crystal	method	remark	reaction energy (each species adsorbed separately) [eV]
splitting of surface-bound MoO(NH)(OH)Cl$_{2}$ into surface-bound Mo(NH)(OH)Cl$_{2}$ and one oxygen adatom on the (001) face of beta-Mo$_{2}$N terminated by molybdenum and nitrogen	optB88-vdW//rev-vdW-DF2	this method puts whole depositions too far uphill; the program warned about an electronic state	-0.17